Simulation summary

LaCeTiAlO6 [R3] was studied in LDA (remark: doubtful: it includes the strain energy of another functional's geometry), where its formation energy equals -3.6 eV per atom.
Y2Pt2Au [#71] was studied in optB88-vdW, where its formation energy equals -1.2 eV per atom.
Within HSE, Sn2F3Br [#63] (remark: doubtful: it includes the strain energy of another functional's geometry) is found to have a formation energy of -1.9 eV per atom.
Within GGA-PBEsol, Hf3Ru2Co [#123] is found to have a formation energy of -0.6 eV per atom.
Within rSCAN, CaLaAgTe3 [P21/m] (remark: doubtful: it includes the strain energy of another functional's geometry) is found to have a formation energy of -1.4 eV per atom.
Sr2Co3Ge [#166] was studied in MACE-MPA-0 (machine-learned potential), where its formation energy equals 0.1 eV per atom.
HfZr3V4Ge4 [I4mm] was studied in AM05 (remark: doubtful: it includes the strain energy of another functional's geometry), where its formation energy equals -0.7 eV per atom.
Ir3Al5 [P2/m] was studied in MS-PBEl, where its formation energy equals -0.5 eV per atom.